Simulation summary

## In2GaSb3 (I-4m2, tetragonal)
PBEsol results
softest optical mode frequency at q = 0 (negative if unstable): 34.80 cm^-1

## Ta3VO10 (Pm)
r²SCAN results
electron effective mass: 2.55 m0

## Y2CrNiO6 (P21/c, monoclinic)
PBE+U results
length of lattice vector a: 7.645 Å
cell length b: 5.267 Å
lattice parameter c: 5.577 Å
∠(a, c) of the conventional cell: 90.60 deg

## LuHg (Pm-3m, cubic), on the lattice of LuAu
LDA results
computed energy gap: 0.00 eV

## alpha-PbO2-type SnO2 (Pbcn, orthorhombic)
PBEsol results
remark: doubtful
hole effective mass (harmonic mean over directions): 2.244 m0

## CsRbW4N12 (F-43m, cubic)
PBEsol results
mass density: 6.210 g/cm^3
average nearest-neighbor distance: 2.126 Å
length of lattice vector a: 10.63 Å
mean bond length between the N site and its 2 nearest neighbours: 1.967 Å

## Zr4CrN5 (I4/m, tetragonal)
PBEsol results
mean density of states in a window of roughly ±0.2 eV centred on E_F: 0.415 states/eV per atom
spin polarization P close to the Fermi level: 21.24 %
largest on-site spin moment: 2.608 μ_B

## MgIn2HfO6 (P-3m1)
GW (G0W0@PBEsol) results
computed lowest direct bandgap: 2.812 eV

## Sc2NBr3 (Ibam), at 3 GPa
PBEsol results
hole effective mass (harmonic mean over directions): 0.522 m0

## Sc3AlO6 (R-3, rhombohedral)
MACE-MPA-0 (machine-learned potential) results
Hill shear modulus: 86.89 GPa
VRH Young's modulus: 224.3 GPa
elastic constant C11: 308.0 GPa
elastic constant C12: 143.4 GPa
elastic constant C13: 106.9 GPa
elastic constant C33: 284.2 GPa

## NiAs-type CrSb (P63/mmc)
r²SCAN+rVV10 results
mean density of states in a window of roughly ±0.2 eV centred on E_F: 0.420 states/eV per atom
spin polarization P close to the Fermi level: 69.66 %
largest on-site spin moment: 3.269 μ_B
expt.: ordered moment 2.7 μB (B8_1 (NiAs type), for Cr, given as 2S, below Neel point, neutron diffraction)

## 3C-GaP
PBEsol results
mass density: 4.167 g/cm^3
average nearest-neighbor distance: 2.353 Å
length of lattice vector a: 5.435 Å
mean bond length between the Ga site and its 4 nearest neighbours: 2.353 Å
expt.: density 4.13 g/cm³ (theoretical density), a = 5.46 Å

## Li2ZrTeO6 (R3, rhombohedral), -0.8% biaxial strain in the (0001) plane
SevenNet-0 (machine-learned potential) results
E(ε) − E(0): 0.895 meV/atom
direction-averaged in-plane stress σ_ip (positive for tension): -1.626 GPa

## RuCu2 (Fm-3m, cubic)
WC results
remark: doubtful
mean density of states in a window of roughly ±0.2 eV centred on E_F: 0.709 states/eV per atom
spin polarization P close to the Fermi level: -37.18 %

## Hf2CoNiSi2 (R3m, rhombohedral), -0.5% uniaxial strain along [0001]
revTPSS results
magnetic moment: 0.14 μB/atom

## Y3Ti3Al2C2 (P4mm, tetragonal), +4.5% biaxial strain in the (100) plane, other dimensions held
PET-MAD-S 1.6 (machine-learned potential) results
E(ε) − E(0): 51.13 meV/atom
direction-averaged in-plane stress σ_ip (positive for tension): 8.422 GPa